DFT results

## RbZnGaBr6 (space group P312, no. 149)
DFT-HSE06 results
calculated band gap E_g: 3.71 eV